Q: What does r²SCAN+rVV10 give for HfCl4 adsorbed on a full inhibitor layer of benzenethiol (bound by PhSH + NH2* → C6H5S* + NH3; 3.4 per nm²) on a-Si$_3$N$_4$ with 4.3 NH$_2$/nm² and 4.3 NH/nm² (simulation cell cross-section 1.16 nm²) (remark: not checked against measurements; one patch of a glass that a learned potential made; the slab has a lower form)?
A: The molecular adsorption energy (negative if bound) is -0.46 eV.

Task: estimate the optB88-vdW//r²SCAN+rVV10 result for tricarbonyl(trimethylenemethane)ruthenium adsorbed on a full inhibitor layer of butyltrihydroxysilane (bound by Si(nBu)(OH)3 + H* → SiC4H11O2* + H2O; 2.8 per nm²), less one molecule per cell, on amorphous SiO2 with 4.1 OH per nm² (1.45 nm² cell) (remark: not checked against measurements; one patch of a glass that a learned potential made; the slab has a lower form).
Answer: molecular adsorption energy (negative if bound) -0.91 eV

Q: What does optB88-vdW//r²SCAN+rVV10 give for H2 adsorbed on clean Ru(10$\bar{1}$0) surface (simulation cell cross-section 0.92 nm²) (remark: not checked against measurements; its electronic state is in doubt; r2SCAN+rVV10's magnetism here may be an artefact; the adsorbed molecule has a nearly broken bond)?
A: The molecular adsorption energy (negative if bound) is -0.52 eV.

Q: What does optB88-vdW//r²SCAN+rVV10 give for H2O adsorbed on a full inhibitor layer of acetylacetone (enol) (bound by Hacac → C5H7O2* + ½ H2; 3.3 per nm²) on bare Mo(110) (1.54 nm² cell) (remark: r2SCAN+rVV10 missed its lab check on layers' densities and losses; includes a rearrangement of the surface; the reference surface relaxed to a lower form)?
A: The molecular adsorption energy (negative if bound) is -0.22 eV.

Q: What does r²SCAN+rVV10 give for H2 adsorbed on a full inhibitor layer of HCOOH (bound by HCOOH + OH* → CHO2* + H2O; 4.5 per nm²) on amorphous Al2O3 with 7.2 OH per nm² (1.11 nm² cell) (remark: this method missed its lab check on layers' densities and losses; one patch of a glass that a learned potential made; the slab has a lower form)?
A: The molecular adsorption energy (negative if bound) is -0.07 eV.

Q: What does rev-vdW-DF2//r²SCAN+rVV10 give for bis(tert-butylimido)bis(dimethylamido)molybdenum adsorbed on a full inhibitor layer of 3-hexyne (bound by hexyne → C6H9* + ½ H2; 2.8 per nm²) on clean TiN(100) (simulation cell cross-section 1.78 nm²) (remark: not checked against measurements; its electronic state is in doubt)?
A: The molecular adsorption energy (negative if bound) is -0.61 eV.

Task: estimate the optB88-vdW//r²SCAN+rVV10 result for dicarbonyl(methylcyclopentadienyl)(nitrosyl)molybdenum adsorbed on clean W(110) surface (simulation cell cross-section 1.13 nm²) (remark: not checked against measurements; the adsorbed molecule has a nearly broken bond).
Answer: molecular adsorption energy (negative if bound) -6.00 eV

Q: What does optB88-vdW//r²SCAN+rVV10 give for tetrakis(dimethylamido)hafnium adsorbed on OH-covered m-HfO$_2$($\bar{1}$11) (terminal hydroxyls: 2.3 nm⁻², bridging hydroxyls: 2.3 nm⁻²) (simulation cell cross-section 1.31 nm²) (remark: not checked against measurements)?
A: The molecular adsorption energy (negative if bound) is -2.79 eV.

Task: estimate the rev-vdW-DF2//r²SCAN+rVV10 result for methoxo(methyl)bis(methylcyclopentadienyl)hafnium adsorbed on a full inhibitor layer of butanethiol (bound by BuSH → C4H9S* + ½ H2; 6.1 per nm²), less one molecule per cell, on clean Cu(111) surface (simulation cell cross-section 1.48 nm²) (remark: not checked against measurements).
Answer: molecular adsorption energy (negative if bound) -0.59 eV

Task: estimate the r²SCAN+rVV10 result for HfCl4 adsorbed on a full inhibitor layer of 3-hexyne (bound by hexyne → C6H9* + ½ H2; 3.4 per nm²) on clean Co(0001) surface (simulation cell cross-section 1.47 nm²) (remark: not checked against measurements).
Answer: molecular adsorption energy (negative if bound) -0.42 eV